First-principles data

bare α-Al2O3 (0001) substrate, surface O atom (bonded to 3 Al, and to N of the adsorbate; 0.2 Å below the adsorbate-free surface's top heavy atom) beside intact adsorbed NH, adsorbed at an areal density of 0.73/nm² / r2SCAN+rVV10 / minimum bond distance r_min(O–Al) 1.82 Å / largest bond length d(O–Al) 1.95 Å / distance from surface O to the bonded N atom of the adsorbate 1.58 Å